Calculated properties

lead tungsten oxide PbWO5 in Pc; PET-MAD-S 1.6 (machine-learned potential); K0 124 GPa
BN in P63/mmc, started as NiAs type; DFT-r2SCAN (remark: doubtful: it includes the strain energy of another functional's geometry); E_form 0.6 eV/atom; vs observed: BN (hexagonal (graphite-like), P63/mmc): formation enthalpy -254 kJ/mol